First-principles data

Calculations on the band of the symmetric Mo-Cl stretch of Cl bonded to Mo (one mode per cell) at the reacting site before the step O-MoCl4* + N2H4 → O-MoCl3(NHNH2)* + HCl (earlier: MoCl5 binds at O-H and loses Cl as HCl) on (101) surface of α-cristobalite SiO2 with 4.9 Q³ silanols/nm² (cell area 1.6 nm²) with rev-vdW-DF2 yield an average bond length for the stretching mode of 2.262 Å. Calculations on the band of the symmetric Si-Cl stretch of Cl bonded to Si (mixed with the Si-Si stretch of Si bonded to three Cl and Si; the highest in wavenumber of 3 such; one mode per cell) at the reacting site before the step O-Si(SiCl3)Cl2* + H2O → O-Si(SiCl3)Cl(OH)* + HCl (earlier: Si2Cl6 binds at O-H and loses Cl as HCl; SiCl3 = trichlorosilyl) on OH-terminated amorphous InGaZnO4 (6.9 OH nm⁻²) (cell area 1.2 nm²) with rev-vdW-DF2 (remark: one small patch, and a learned potential made the glass) yield an average bond length for the stretching mode of 2.067 Å. With rev-vdW-DF2, we obtain for the band of the C-O stretch of CO bonded to Ru (the lower in wavenumber of 2 such; one mode per cell) at the reacting site after the step Ru(dmbd)(CO)3 → Ru(dmbd)(CO)2* + CO (dmbd = 2,3-dimethylbutadiene) on β-Si3N4(0001) surface terminated with 6.0 NH2 and 6.0 NH per nm² (cell area 1.5 nm²) (remark: the product may have lower forms) an average bond length for the stretching mode of 1.172 Å.